Calculated properties

gamma-Si3N4, +1.6% uniaxial deformation along [110], cell otherwise fixed by PBEsol -> conduction-band effective mass 0.38 m_0 [experiment: Si3N4 (amorphous): electron mass = 0.5 m_e (film, approximate value)]
Ca6Sc2O [Fm-3m] by vdW-DF3-opt1 -> V/N 29.4 A^3/atom
Ni4Ag3 [I4/mmm] by HSE06 (remark: doubtful: it includes the strain energy of another functional's geometry) -> formation energy per atom 0.12 eV atom⁻¹
Ga5AlAs4Sb2 [P3m1] by N12 -> formation energy per atom -0.22 eV atom⁻¹
chalcopyrite CuBSe2 by HSE06 -> threshold energy for strong absorption (10 per micrometer) 3.651 eV, reflectance at 589 nm 23.07 %, refractive index n (λ = 589 nm) 2.848, 589 nm extinction coefficient 0.000, refractive index n (λ = 193 nm) 2.104, 193 nm extinction coefficient 1.838
Li4CoN2 [Immm] by r2SCAN -> bulk modulus B 52 GPa
Sc2In3YSb6 [P3m1] by r2SCAN -> formation energy per atom -0.52 eV atom⁻¹
BaSrMg5Cu5 [Pmmm] by PBEsol -> density of states N(E) averaged over approximately E_F ± 0.4 eV 0.512 states/eV per atom
Be2STe [Pmc21] by PBEsol -> hole eff. mass (directional harmonic avg.) 0.417 m_0
Pb6Zn4Se4TeS5 [Pm] by r2SCAN -> ⟨d_NN⟩ (Zn site, 6-fold coordination) 2.933 angstrom
Sr3Ca3As4P2 [P-62m] by r2SCANh -> theoretical min. direct gap 1.807 eV
Co2PtAl4 [Imm2] by r2SCAN+rVV10 (remark: doubtful: it includes the strain energy of another functional's geometry) -> formation energy per atom -0.35 eV atom⁻¹
Ag2HgSiS3Te [Cm], +2% biaxial strain in the (010) plane by HSE06 -> theoretical VBM–CBM gap 1.04 eV
Ru2AgCu5 [P3m1], uniaxial [0001] strain of +1.5% by r2SCAN -> V/N 13.1 A^3/atom
SmYCo [Immm], biaxial ε_∥ = +1%, (100) plane by PBEsol (remark: doubtful) -> density of states N(E) averaged over approximately E_F ± 0.2 eV 3.678 states/eV per atom, spin polarisation near the Fermi level 77.81 %, highest spin moment of any atom 5.545 μB, strain energy 0.834 meV per atom, average of the two in-plane principal stresses (tension taken as positive) 0.600 GPa
C7H4Br2O [P21], at the lattice parameters of C7H4Cl2O by HISS -> theoretical min. direct gap 3.947 eV
LaRuAuGa2 [P4/nmm] by r2SCAN+rVV10 -> density of states N(E) averaged over approximately E_F ± 0.2 eV 0.694 states/eV per atom
LiZnIn2 [R-3m] by PBEsol (remark: without LO-TO splitting) -> highest phonon wavenumber at q = 0 (without LO–TO splitting) 331 cm^-1
InSbSTe2 [Imm2] by HSE06 (remark: doubtful: it includes the strain energy of another functional's geometry) -> formation energy per atom -0.06 eV atom⁻¹
W2TiS2Se4 [P3m1], uniaxial [11-20] strain of -1.2% by mTASK -> density of states N(E) averaged over approximately E_F ± 0.2 eV 0.236 states/eV per atom
scheelite CaWO4 by PBEsol -> C33 128.7 GPa, C44 27.97 GPa, Poisson's ratio (Hill) 0.342, polycrystalline longitudinal sound velocity 4.395 km/s, aggregate shear-wave velocity V_S 2.151 km/s, Θ_D (elastic) 307.2 K [experiment: C33 = 128 GPa (single crystal, 293 K), C44 = 34 GPa (single crystal, 293 K), Poisson's ratio = 0.299 (tetragonal, 293 K, Hill average of single-crystal elastic constants), longitudinal speed of sound = 4.697 km/s (tetragonal, 293 K, Hill average of single-crystal elastic constants), transverse speed of sound = 2.472 km/s (tetragonal, 293 K, Hill average of measured adiabatic single-crystal elastic constants), Debye temperature = 348.1 K (tetragonal, 295 K, from elastic constants, Hill average of single-crystal elastic constants)]
WN [P63mc], +1.6% biaxial strain in (0001), no Poisson relaxation by r2SCAN -> theoretical VBM–CBM gap 0.00 eV
TiAlTa2O8 [I-4] by PBEsol -> V/N 9.9 A^3/atom
NiAgBr6 [C2/m] by optB88-vdW -> V/N 26.2 A^3/atom
HgZn2S2Se [R3m] by PET-OMAD-S+D3(BJ) (machine-learned potential) -> bulk modulus B 69 GPa
CsLiTeBr4Cl2 [C2], P = 8 GPa by evGW0@r2SCAN -> theoretical VBM–CBM gap 3.48 eV
Pt4GeTe5 [R-3m] by PET-OMat-S (machine-learned potential) -> lowest optical phonon frequency at Γ (imaginary shown as negative) 41.43 cm^-1
Ti4Ge2SnPb [P2/m] by HSE06 -> bulk modulus B 102 GPa
Nb4Mn4Ru4Al3Ga [P-43m] by MS-PBEl (remark: doubtful: it includes the strain energy of another functional's geometry) -> formation energy per atom -0.43 eV atom⁻¹
InNi3Sn3 [Cm] by r2SCAN -> ⟨d_NN⟩ (In site, 12-fold coordination) 3.025 angstrom
YbFCl [P4/nmm] by HSE06 (remark: doubtful: two programs disagree under PBEsol; 4f levels left out) -> theoretical VBM–CBM gap 7.47 eV
Ta4Ru2NiAl9 [P4mm], biaxial ε_∥ = -4.5%, (001) plane by SevenNet-l3i5 (machine-learned potential) -> V/N 14.9 A^3/atom